## Sc4PdZnGa2 (11-20) surface (No. 166), 9.3 Å thin film
HSE06 results
work function Φ: 3.73 eV

## TaPt2, (001) film, about 8 Å thick ({11-20} on the underlying hexagonal axes), with V for the outermost Ta
r2SCAN results
work function Φ: 4.40 eV

## Mg3RhCu2, (110) surface slab, thickness ≈ 9 Å
WC results
work function Φ: 3.65 eV

## Pd3Zn2Al2 (0001) surface (No. 166), 13.6 Å thin film
PBEsol results
work function Φ: 4.30 eV

## Au5Cu4, (001) film, about 7 Å thick
r2SCAN results
remark: doubtful
work function Φ: 4.72 eV

## LaRhPdSi2 (100) surface (No. 119), 4.1 Å thin film
r2SCAN+SOC results
work function Φ: 3.86 eV

## CoNiSi2 (010) surface (No. 26), 11.5 Å thin film
r2SCAN+rVV10 results
work function Φ: 4.22 eV

## Ti3W4, (0001) film, about 13 Å thick ({111} on the underlying cubic axes), with Re for the outermost W
optB86b-vdW results
work function Φ: 4.92 eV